DFT results

GGA-PBEsol gives Th3P4-type La3Te4 a formation energy of -1.62 eV per atom.

r2SCAN meta-GGA predicts that La2Ag5Al5 in Pmmm has a formation energy of -0.39 eV per atom.

r2SCAN meta-GGA gives BaCuTe2 in P4/nmm a formation energy of -1.08 eV per atom.

r2SCAN meta-GGA predicts that CsVN2 in Fd-3m has a formation energy of -0.96 eV per atom.

r2SCAN meta-GGA gives Li8SiO6 (octalithium silicate) in P6_3cm a formation energy of -2.33 eV per atom.

r2SCAN+U predicts that Ca2W3O8 in Cm has a formation energy of -2.43 eV per atom.

r2SCAN meta-GGA predicts that La4GeSbTe2 in P2/m has a formation energy of -1.63 eV per atom.

r2SCANh predicts that Cu8GeS6 in Pna2_1 has a formation energy of -0.30 eV per atom. In experiments on Cu8GeS6 (Pmn21), the formation enthalpy is -429 kJ/mol, or -0.296 eV/atom (298 K, EMF).

r2SCAN meta-GGA predicts that K2HgSiTe4 in I-42m has a formation energy of -0.66 eV per atom.

r2SCAN meta-GGA gives Y4BS3 in Pm-3m a formation energy of -1.84 eV per atom.

r2SCAN+rVV10 gives MgCd2S3 in Imm2 a formation energy of -1.07 eV per atom.

r2SCAN meta-GGA predicts that HfCoBe in Pnma has a formation energy of -0.28 eV per atom.

HSEsol predicts that BaZn2O3 in Cmc2_1 has a formation energy of -1.98 eV per atom.

HSE06 hybrid DFT gives LiMgAlMo3O12 in R-3 a formation energy of -2.29 eV per atom.

PBE0 gives TlAlF4 (thallium tetrafluoroaluminate) in C2/c a formation energy of -3.14 eV per atom.

r2SCAN meta-GGA predicts that KBS2 (potassium metathioborate) in R-3c has a formation energy of -1.02 eV per atom.

r2SCAN meta-GGA gives HgCd2Te3 in Cc a formation energy of -0.45 eV per atom.

r2SCAN meta-GGA gives Hf2CO in R-3m a formation energy of -1.89 eV per atom.

r2SCAN meta-GGA predicts that CaY2BeO5 in Pna21 has a formation energy of -3.50 eV per atom.

r2SCAN meta-GGA gives double perovskite Ba2ScNbO6 a formation energy of -3.43 eV per atom.

r2SCAN meta-GGA gives perovskite MgGeO3 in Pnma a formation energy of -2.25 eV per atom. Measurements on MgGeO3 (phase not stated) find a formation enthalpy of -1208.3 kJ/mol (298 K).

r2SCAN meta-GGA gives CoGa2S4 (cobalt thiogallate) in I-4 a formation energy of -0.74 eV per atom.

r2SCAN+rVV10 gives Pb5Se6 in C2/m a formation energy of -0.50 eV per atom.

HSEsol predicts that Cu2MgSiTe4 in I-42m has a formation energy of -0.40 eV per atom.

r2SCAN+rVV10 predicts that Ti4InAlN2 in P-3m1 has a formation energy of -1.29 eV per atom.

r2SCAN meta-GGA gives MgZrSb in I4/mmm a formation energy of -0.59 eV per atom.

r2SCAN+rVV10 predicts that Ca3Bi2 (calcium bismuthide) in P-3m1 has a formation energy of -1.03 eV per atom. Experiment gives it a formation enthalpy of -448 kJ/mol (La2O3 type (D5_2), 298 K).

r2SCAN+rVV10 predicts that Sr2P2Se6 in P2_1/c has a formation energy of -1.14 eV per atom.

r2SCAN+rVV10 gives La2GeTe4 in I-42d a formation energy of -1.24 eV per atom.

r2SCAN meta-GGA gives Lu3Ga5O12 garnet a formation energy of -2.79 eV per atom.

r2SCAN meta-GGA predicts that L12 HfIr3 has a formation energy of -0.87 eV per atom.

r2SCAN meta-GGA predicts that Y2IrGa in P2_1/m has a formation energy of -0.82 eV per atom.